DFT results

With r²SCAN+rVV10, we obtain for bis(cyclopentadienyl)dimethylhafnium adsorbed on a full inhibitor layer of acetylacetone (enol) (bound by Hacac → C5H7O2* + ½ H2; 2.7 per nm²) on bare W(110) (1.48 nm² cell) a shortest H···H distance between the molecule and an inhibitor of 2.15 Å, a height of the precursor's Hf relative to the undisturbed layer's topmost non-H atom of 3.5 Å and a net Bader charge on the adsorbed molecule of 0.00 e. With r²SCAN+rVV10, we obtain for tetrakis(dimethylamido)hafnium adsorbed on a full inhibitor layer of isopropanol (bound by iPrOH → C3H7O* + ½ H2; 3.8 per nm²) on clean (0001) facet of Ru (slab cell with a surface area of 1.57 nm²) a shortest H···H distance between the molecule and an inhibitor of 2.16 Å, a height of the precursor's Hf relative to the undisturbed layer's topmost non-H atom of 3.7 Å and a net Bader charge on the adsorbed molecule of 0.02 e. With r²SCAN+rVV10, we obtain for tetrakis(dimethylamido)hafnium adsorbed on a full inhibitor layer of methanesulfonic acid (bound by MeSO3H → CH3SO3* + ½ H2; 5.4 per nm²) on bare Cu(111) (1.48 nm² cell) (remark: the reference layer relaxed to a lower form) a shortest H···H distance between the molecule and an inhibitor of 2.16 Å, a height of the precursor's Hf relative to the undisturbed layer's topmost non-H atom of 3.9 Å and a net Bader charge on the adsorbed molecule of 0.02 e. With r²SCAN+rVV10, we obtain for tetrakis(dimethylamido)zirconium adsorbed on a full inhibitor layer of (dimethylamino)trimethylsilane (bound by SiMe3(NMe2) + H* → SiC3H9* + C2H7N; 2.8 per nm²) on a-SiO2 with a surface OH coverage of 4.1 per nm² (slab cell with a surface area of 1.45 nm²) (remark: one patch of a glass that a learned potential made; the slab has a lower form) a shortest H···H distance between the molecule and an inhibitor of 2.18 Å, a height of the precursor's Zr relative to the undisturbed layer's topmost non-H atom of 1.8 Å and a net Bader charge on the adsorbed molecule of 0.02 e. Calculations on tetrakis(dimethylamido)molybdenum adsorbed on a full inhibitor layer of aniline (bound by aniline → C6H6N* + ½ H2; 4.5 per nm²) on clean TiN(100) (slab cell with a surface area of 1.78 nm²) with r²SCAN+rVV10 (remark: its electronic state is in doubt) yield a shortest H···H distance between the molecule and an inhibitor of 2.08 Å, a height of the precursor's Mo relative to the undisturbed layer's topmost non-H atom of 3.9 Å and a net Bader charge on the adsorbed molecule of 0.30 e.